First-principles data

crystal, space group, system, functional, remark, result
a-InGaZnO (In:Ga:Zn = 5:1:3), -, "O atom (bonded to 2 In and 1 Ga; to 3 In and 1 Ga without the defect; 2.78 Å from the defect) at interstitial H (charge -1; as a hydroxyl; nearest metals Ga at 2.4 Å, In at 2.4 Å, In at 2.7 Å, Ga at 2.9 Å and In at 2.9 Å)", r2SCAN meta-GGA, "not checked against measurements; a learned potential made the glass; the structure isn't a minimum in HSE06; metals trap two of the electrons, and in HSE06 such forms are almost never as stable as charge +1; includes a lasting rearrangement of the glass; without the cell's charged background, about 0.2 eV higher per unit of positive charge; with the core hole its sign may differ", "initial-state contribution to the O 1s binding energy shift from the average over O atoms in the defect-free film -0.26 eV; O 1s binding energy shift in the initial-state approximation, relative to the same atom without the defect -0.27 eV"
O vacancy with added H near the interface of amorphous Al2O3 on β-Ga2O3(-201), -, 1.1 Å into the β-Ga2O3 from interface 1, HISS, one site in one model; the passivant doesn't stay bonded at the defect; its depth differs with its charge; the same calculation in HSE06 missed its lab check, ε(+3/+1) − E_VBM(β-Ga2O3) 2.98 eV
N vacancy in a stack of monoclinic ZrO2(010) between TiN(001) electrodes with 5.5 more O per nm², -, "6-fold Ti-coordinated site in the electrode, 4.3 Å from interface 1, 9.2×10¹³ cm⁻²", GGA-PBEsol, one site in one model; not checked against measurements, "formation energy at the metal gate Fermi level, chemical potential from N2 molecules 2.98 eV"
the reaction Zn(C2H5)(dmap)* → Zn(dmap)* + C2H5* on Cu(111), -, dmap: 1-dimethylamino-2-propoxide, optB88-vdW//rev-vdW-DF2, this method puts whole depositions too far uphill, reaction energy at infinite separation of the adsorbed species 0.13 eV
"O vacancy near the SiO2/GaN interface, polar faces of GaN", -, "2.5 Å from the Ga-face GaN (0001) interface (interface 1) into the amorphous SiO2, bonded to 2 Si", TASK, one site in one model; a lower state of another sort isn't counted; the defect moves or rebonds away from this site; a charge may be bound only by the small cell; the same calculation in HSE06 missed its lab check, effective U for charge state +1 -1.55 eV
Lu-Cu-Ga compound Lu3Cu3Ga8, Immm, "relaxed using the r2SCAN functional, a the shortest axis and c the longest", HSE06 hybrid DFT, -, "ρ₀λ product along a (constant mean free path approximation) 24.8 ×10⁻¹⁶ Ω m²; ρ₀λ product along b (constant mean free path approximation) 23.1 ×10⁻¹⁶ Ω m²; resistivity–mean free path product for transport along c, constant-λ approximation 33.5 ×10⁻¹⁶ Ω m²; resistivity × mean free path (constant MFP, based on direction-averaged conductivity) 26.4 ×10⁻¹⁶ Ω m²"
reaction Ni(iPr-amd)* → Ni* + iPr-amd* on Si-terminated NiSi2(111), -, "iPr-amd: N,N'-diisopropylacetamidinate", RPBE//rev-vdW-DF2, "the surface itself rearranges; the barrier may be too low, as DFT didn't follow the whole path", forward activation barrier from the adsorbed reactant 1.41 eV
"antipolar orthorhombic (Pbca) Hf0.5Zr0.5O2 with Gd on 6.25% of the cation sites, Si on 3.12% of the cation sites and compensating vacancies on 1.56% of the O sites", -, "stress-free, one quasi-random Zr15Hf14Gd2SiO63 cell", GGA-PBEsol, not checked against measurements, energy referenced to the polar Pca21 structure -4.3 meV per formula unit